KMoPO5Cl (100) surface [No. 129], 12.9 Å thick film by LDA => ionization energy 5.18 eV
FeRh2Ge, slab model of the (100) surface, thickness ≈ 8 Å, indices referred to the ordered cell by HSE => calculated Eg 0.00 eV
CoCu6Al [R-3m], (11-20) surface, 10.1 Å film by GGA-PBEsol => DOS within ~0.2 eV of EF 0.675 states/eV per atom, maximum local spin moment 1.590 μB
Ba2Ag4InSn3 [No. 115] by r²SCAN => unit cell dimension a 4.820 Å, unit-cell edge length c 11.53 Å
Ba2Pt3PdZn4 [No. 115], neutral Zn antisite on the Pt site (Zn_Pt) (4-fold site), supercell size: 30 atoms, reference: pure elements by r²SCAN => ΔEf 1.37 eV
stannite Cu2ZnSiTe4 [I-42m] by GW (G0W0@r²SCAN) => calculated largest eigenvalue gap in the neighborhood of the Fermi level 0.707 eV, calculated E_LUMO − E_HOMO 0.707 eV; vs measured: band gap = 1.47 eV (tetragonal)
WIr2Al8 [Immm], (001) surface, 11.0 Å film by MACE-MPA-0 (machine-learned potential) => γ_surf 1.65 J m-2
cubic cesium hafnium bromide (111) surface, 6.2 Å thick film by LDA (remark: doubtful: it includes the strain energy of another functional's geometry) => γ_surf 0.10 J m-2
Ba2Nb5O9 [No. 123] by LDA => DOS within ~0.4 eV of EF 0.221 states/eV per atom
CdPSe2S [No. 12], two-dimensional (2D) nanosheet, number of layers: 1 by TM => me* 0.23 m_e
Ta3V8Au [No. 156], Ta-site Sc (Sc_Ta) (next to 3 Au, 1 Ta and 12 V), doped with 11.1% scandium by OFR2 => DOS within ~0.4 eV of EF 1.002 states/eV per atom
ordered Hf0.5Ti0.5Mn2 [No. 216] by PBEsol+DMFT => maximum long-time d-shell magnetic moment in the paramagnetic phase 0.864 μB, largest instantaneous d-shell magnetic moment 2.221 μB